Compound & Space group & Case & Theory & Remark & Result \\
\hline
As_2O≡Ga• near Al$_{2}$O$_{3}$ on cation-terminated In$_{0.5}$Ga$_{0.5}$As(001) & - & 0.5 Å into the In0.5Ga0.5As from interface 2, the lower cation-terminated (001) face of In0.5Ga0.5As against Al2O3, total charge 0, reaction: Ga-H + NH3 → Ga-NH2 + H2 & r²SCAN + harmonic transition-state theory & one path at one site in one model; only H's modes are counted; no tunnelling; not checked against measurements & H/D KIE for the forward step at 125 °C 2.8; H/D KIE for the forward step at 400 °C 1.9; deuterium kinetic isotope effect (k$_{H}$/k$_{D}$) for the backward reaction at 125 °C 1.4; deuterium kinetic isotope effect (k$_{H}$/k$_{D}$) for the backward reaction at 400 °C 1.5 \\
a parallel bilayer of MoSi2N4 sliding from AbBcBbA BcCaCcB to AbBcBbA CaAbAaC stacking & - & at +4% biaxial strain, sites lettered from the bottom, anions in capitals & r²SCAN+rVV10 & this method missed its lab check & Frenkel–Kontorova width of a shear-type domain wall 6.13 nm \\
H transfer to the surface (Si$_{3}$H$_{8}$* → SiH$_{3}$SiH$_{2}$SiH$_{2}$* + H*) on the Si-terminated (112) slab of tetragonal MoSi$_{2}$ with a preadsorbed I layer of 5.6 atoms nm⁻² & - & cell cross-section 1.24 nm^2 & r²SCAN+rVV10//rev-vdW-DF2 & the same calculation in rev-vdW-DF2 missed its lab check on clean surfaces' barriers; the barrier may be far too high, as the path may not begin at the reactant's lowest pose; the surface itself rearranges; the layer rearranges into a higher form than its reference, and a lower one may exist; the search may have missed a lower arrangement of the layer & E$_{TS}$ − E(gas-phase reactant) 0.67 eV \\
vacancy-compensated Gd-doped Pca2₁ ZrO$_{2}$, Gd on 12.5% of cation sites and vacancies on 3.12% of O sites & - & (001) film, ε$_{xx}$ = ε$_{yy}$ = +2%, single SQS cell (Zr$_{28}$Gd$_{4}$O$_{62}$) & PBEsol & not checked against measurements; a more distorted form of the stress-free polar phase is lower & cell length a 5.384 angstrom; b-axis lattice constant 5.201 angstrom; unit-cell dimension along the c axis 5.086 angstrom \\
am-SiO$_{2}$ with a surface F concentration of 4.1 at./nm² & - & F atom (in CF2; bonded to C; one of 2 alike) of reacted CF2 (inserted into a surface Si-O bond), θ = 0.69 nm⁻² & PBEsol ΔSCF on r²SCAN+rVV10 geometries & its lab check passed, but had no case like this; one small patch, and a learned potential made the glass; the surface is metastable, as it has a lower form; other products may be lower & E$_{B}$(F 1s) (adsorbate-free surface E$_{vac}$ = 0, calibrated to one experimental line) 692.82 eV \\
aqueous [Mn(C2H8N2)2(H2O)2]²⁺ & - & octahedral, sextet, ligand bound by 4 amine N; ligand, in any protonation state: ethylenediamine & B3LYP-D4/C-PCM with 12 explicit outer waters & - & average bond distance between Mn and the amine N of the ligand 2.279 angstrom; average Mn–O distance to the coordinated water molecules 2.257 angstrom; hydrogen-bond number N$_{HB}$ (donor: solute, acceptor: outer waters) 6; number of HOH···solute hydrogen bonds from the outer waters 2 \\
amorphous HfO2 with 6.7 OH per nm² & - & Zr atom (in C9H17N2Zr; bonded to 2 N and 5 C, and to 2 O of the surface) of the adsorbed product of the step O-H* + ZrCp(NMe2)3 → O-Zr(C5H5)(NMe2)2* + HNMe2, coverage 0.84 per nm² & PBEsol ΔSCF on r²SCAN+rVV10 geometries & not checked against measurements; one small patch, and a learned potential made the glass; the product may have lower forms; less sure for a transition metal in a compound & core-electron binding-energy shift, Zr 3d5/2, relative to Zr bonded to 3 N and 5 C in ZrCp(NMe2)3 gas -0.05 eV \\
cubic rocksalt (B1) ZnO with sodium and gallium substituting 4.17% and 4.17% of the cations, respectively & - & zero stress, one Zn$_{44}$Na$_{2}$Ga$_{2}$O$_{48}$ special quasirandom structure (SQS) & LDA & not checked against measurements & cell length a 4.219 angstrom \\
structurally amorphous Co$_{35}$Al$_{65}$ & - & quenched melt, moments initialised ferromagnetically, phonons neglected & r²SCAN + Kubo-Greenwood on PBEsol geometries & the same calculation in PBEsol missed its lab check on glasses; this functional tends to overestimate metals' moments; a learned potential made the glass & channel-resolved ρ$_{0}$, spin parallel to the initial moments 390 μΩ-cm; spin-down residual resistivity, down being antiparallel to the initial moments 600 μΩ-cm \\
reaction Pt(CH3)3(Cp)* → Pt(CH3)2(Cp)* + CH3* on Si-terminated PtSi(011) (axes b < a < c) precovered with 2.5 H per nm² & - & cell cross-section 1.58 nm^2 & optB88-vdW//rev-vdW-DF2 & the same calculation in rev-vdW-DF2 missed its lab check on clean surfaces' barriers; any barrier to entering the layer is left out; only an estimate, as no saddle converged & E$_{TS}$ − E(gas-phase reactant) -0.45 eV \\
O vacancy in the vicinity of the a-SiO$_{2}$/a-Al$_{2}$O$_{3}$ interface & - & 1.7 angstroms inside the SiO$_{2}$ (amorphous) from interface 1 & r²SCAN & one site in one model; the same calculation in HSE06 missed its lab check & (+2/0) charge transition level above the a-Al$_{2}$O$_{3}$ VBM 1.80 eV \\
adsorbed Mo monomer at a type-B step (triangular microfacet) on Mg(0001) & - & - & transition-state theory on PBEsol with r²SCAN+rVV10's prefactor & the same calculation in r2SCAN+rVV10 missed its lab check on barriers; the adatom is metastable, as it's lower once it enters or rearranges the surface; functionals disagree on its spin & Γ$_{edge}$ per path for hops along the step foot at 25 °C 3.1e+09 s⁻¹; Γ$_{edge}$ per path for hops along the step foot at 100 °C 1.1e+10 s⁻¹; Γ$_{edge}$ per path for hops along the step foot at 250 °C 4.4e+10 s⁻¹ \\
bare Cu(110) & - & Si atom (in C3H9Si; bonded to 3 C, and to 2 Cu of the surface) of the adsorbed product of the step SiMe3(NMe2) → SiMe3* + NMe2*, coverage 0.93 per nm² & r²SCAN ΔSCF on r²SCAN+rVV10 geometries & its lab check passed, but had no case like this; the product may have lower forms & E$_{B}$(Si 2p3/2) (E$_{F}$ = 0, calibrated to one experimental line) 99.36 eV \\
O interstitial near the amorphous HfO$_{2}$/amorphous InGaZn$_{4}$O$_{7}$ interface & - & depth of 0.5 Å in amorphous InGaZn$_{4}$O$_{7}$ from interface 1, 2 O neighbor(s) in charge state +2, 2 Hf and 1 Zn neighbor(s) in charge state -2, E$_{F}$ = E$_{VBM}$ of a-InGaZn$_{4}$O$_{7}$, referenced to molecular O$_{2}$ & r²SCAN & one site in one model; includes a wider rearrangement of the stack; the defect moves or rebonds away from this site; not checked against measurements & E^f (q = -2) 2.28 eV \\
the reaction SiI2* → SiI* + I* on Si/Ti-terminated Ti5Si3(0001) & - & - & rev-vdW-DF2 & not checked against measurements; the program warned about an electronic state & reaction energy at infinite separation of the adsorbed species -0.95 eV \\
amorphous InGaZnO$_{4}$ with 6.9 OH/nm² & - & band of the O-H stretch of OH bonded to two Zn (one mode per cell) at the reacting site after the step O-H* + O-AlMe2* → (O)2AlMe* + CH4 (earlier: AlMe3 monomer binds at O-H and loses Me as CH4), supercell cross-section 1.2 nm² & PBEsol & not checked against measurements; one small patch, and a learned potential made the glass; another conformer than in r2SCAN+rVV10; the product may have lower forms; rough, from few k-points & IR intensity per cell summed over both in-plane directions 97 km/mol \\
wurtzite GaN & #186 & Rh interstitial (Rh$_\text{i}$), charge 0, spin 1/2, about C1 symmetry, nucleus: Rh with 3 N at 1.92 to 2.29 Å and 5 Ga at 2.21 to 2.62 Å, part of the defect and with the most spin & HSE06 & transition-metal guests' couplings missed their lab check; the orbital term is left out, and may be large & rhodium-103 principal hyperfine constant smallest in magnitude 16.2 MHz; intermediate-magnitude principal value of the ¹⁰³Rh hyperfine tensor 21.9 MHz; largest-magnitude eigenvalue of the ¹⁰³Rh hyperfine tensor A 78.5 MHz; A$_{iso}$,cp(¹⁰³Rh) 11.5 MHz \\
ordered In$_{0.75}$Al$_{0.25}$As & #215 & Ir at the Al position (Ir$_\text{Al}$), atomically ordered alloy & DD-RSH-CAM & - & ZPL for capture of a valence-band hole (initial charge state 0) 0.64 eV; structural relaxation energy after a defect of charge 0 captures a hole 0.15 eV; mean phonon energy ħω for hole capture at q = 0 20 meV; lower limit on the Huang–Rhys factor for hole capture by a center of charge 0 7.3; classical barrier height E$_{b}$ for nonradiative h⁺ capture at q = 0 0.41 eV; emission maximum assuming radiative hole capture by a center of charge 0 0.49 eV \\
cubic Sc$_{2}$O$_{3}$ & #206 & vacancy–N defect pair (V$_\text{Sc}$–N$_\text{O}$), charge state 0, C1 symmetry & HSE06 at r²SCAN's lattice & - & N–O bond length at the defect 1.245 angstrom \\
AlRu & #221 & magnesium atoms randomly occupying ruthenium lattice sites, 12% of Ru sites, equivalent to 6.1 per 100 total lattice sites & PBEsol & - & shortest Mg–Mg distance 2.98 angstrom; smallest separation between any magnesium atom and its nearest ruthenium neighbour 2.78 angstrom; smallest separation between any magnesium atom and its nearest aluminum neighbour 2.59 angstrom; shortest Ru–Ru distance 2.86 angstrom; smallest separation between any ruthenium atom and its nearest aluminum neighbour 2.44 angstrom; shortest Al–Al distance 2.66 angstrom \\
As at the Σ11 symmetric tilt grain boundary of bcc Mo with boundary plane (332) and tilt axis [1-10] & - & solute at the Mo site with the most free volume, 1 atom per 0.93 nm² & r²SCAN & this method missed its lab check & E$_{seg}$ relative to a substitutional site in bulk Mo (negative if bound) -0.52 eV \\
a-In-Ga-Zn-O (In:Ga:Zn = 2:2:1) containing an H_i defect & - & simulation cell of 168 atoms, sample ID 1, Fermi level at the conduction band bottom, energies vs. ½H$_{2}$ & HSE06 (relaxed in HSE06) & a learned potential made the glass; not checked against measurements & defect formation energy at the lowest-energy site, q = +1 -1.06 eV \\
hydroxylated m-ZrO$_{2}$(-111) slab with 4.5 bridge-bonded OH per nm² of surface & - & surface O atom (bonded to Zr, and to Si of the adsorbate; 0.4 Å above the adsorbate-free surface's top heavy atom) beside the adsorbed product of the step O-H* + SiH2Cl2 → O-SiH2Cl* + HCl, θ = 0.75 nm⁻² & PBEsol ΔSCF on r²SCAN+rVV10 geometries & its lab check passed, but had no case like this; the product may have lower forms & E$_{B}$(O 1s) (adsorbate-free surface E$_{vac}$ = 0, calibrated to one experimental line) 534.93 eV; O 1s binding energy shift relative to the substrate peak 0.10 eV \\
Zn on Al's site near the interface of amorphous Al2O3 on amorphous InGa3Zn2O8 & - & 1.3 Å into the amorphous Al2O3 from interface 2, at a site bonded to 4 O & HSE06 & one site in one model; a charge may be bound only by the small cell; this method missed its lab check & isotropic hyperfine coupling constant A$_{iso}$ of the 17O nucleus with the most spin density, charge state 0 -50.0 MHz \\
bare W(110) surface & - & surface W atom (bonded to 10 W, and to O and Cu of the adsorbate; level with the adsorbate-free surface's top heavy atom) beside the adsorbed product of the step Cu(acac)2 → Cu(acac)* + acac*, θ = 0.88 nm⁻² & PBEsol ΔSCF on r²SCAN+rVV10 geometries & its lab check passed, but had no case like this; the product may have lower forms & E$_{B}$(W 4f7/2) (E$_{F}$ = 0, calibrated to one experimental line) 31.35 eV; W 4f7/2 binding energy shift relative to the substrate peak -0.04 eV \\
amorphous indium gallium oxide with an atomic In:Ga ratio of 2:1 & - & In atom (with a share of the trapped electrons; neighbours O at 2.09, 2.13, 2.24 and 2.31 Å; nearest metal Ga at 2.95 Å; 2.21 Å from the defect) at an O vacancy holding one H (charge -1; as H on metal; the missing O was bonded to 4 In; nearest metals In at 2.1 Å, In at 2.2 Å, In at 2.3 Å, In at 2.4 Å and Ga at 2.7 Å) & r²SCAN & a learned potential made the glass; it may ionize in a larger cell; metals trap two of the electrons, and in HSE06 such forms are almost never as stable as charge +1 & change in atomic-sphere s occupancy Δn$_{s}$ (same atom, with the defect minus without) 0.10 \\
AlTi$_{2}$C & #194 & Cl interstitial migration, at the highest saddle for in-plane diffusion in (001), Cl coordinated by 3 Al, 3 Ti and 1 C, host Al displaced off lattice sites & r²SCAN & - & net Bader charge of chlorine -1.26 e; V$_{Bader}$(Cl) 20.0 Å^3 \\
GaN (P63mc) at a doping level of 2.7×10²¹ cm⁻³ (6.25% substitution of Ga by Zn) & - & non-SOC calculation, ordered array of neutral impurities, host at its undoped r2SCAN lattice constants & HSE06 on r²SCAN geometries & not checked against measurements; unreliable, as the coarse k-mesh may polarize the carriers falsely; its carriers are neither clearly free nor bound & minority-minus-majority spin splitting of the conduction band minimum (CBM) 0.027 eV \\
W$_{2}$C & #162 & vacancy-mediated migration of Ta, at a W lattice site with a paired W vacancy, rich limits bounded by the pure elements or by spontaneously forming vacancies, no competing compounds included & optB86b-vdW on r²SCAN geometries & the same calculation in r2SCAN missed its lab check; diffusion in real samples may be far faster & diffusion activation energy at the equilibrium vacancy concentration under W-rich conditions 4.67 eV; diffusion activation energy at the equilibrium vacancy concentration under C-rich conditions 4.60 eV \\
ordered Hf$_{0.5}$Zr$_{0.5}$O$_{2}$ & #7 & Si–Mg defect pair (Si$_\text{Hf}$–Mg$_\text{Hf}$), polar orthorhombic phase, Hf and Zr in alternate (001) planes, charge -1, spin 1/2, about C1 symmetry, nucleus: Mg with 6 O at 2.02 to 2.42 Å, part of the defect, 5.24 Å from the atom with the most spin & r²SCAN on HSE06 geometries & this charge is never the stable one & ²⁵Mg quadrupolar coupling constant C$_{Q}$ 5.32 MHz; site spin magnetisation (Voronoi-cell integration) 0.000 electrons \\
SrF2(111) & - & reaction SrI* + F* + SiI4(g) → SrI2* + SiFI3(g) at a top Sr atom (originally bonded to 7 F), 1.29 nm² cell & rev-vdW-DF2//r²SCAN+rVV10 & not checked against measurements; a state may be metastable & ligand uptake energy (negative = exothermic) -0.41 eV \\
CH$_{3}$CH$_{2}$OH* → CH$_{2}$CH$_{2}$OH* + H* on Ru(0001) with 1.3 2,3-dimethylbutadiene molecules per nm² preadsorbed & - & 1.59 nm² cell, dmbd: 2,3-dimethylbutadiene & rev-vdW-DF2 & this method missed its lab check on clean surfaces' barriers; any barrier to entering the layer is left out & E$_{TS}$ − E(gas-phase reactant) -0.07 eV \\